crystal  symmetry  functional  DOS within ~0.2 eV of EF [states/eV per atom]
trigonal hafnium cobalt copper germanide Hf2CoCuGe2  #156  HSE  0.186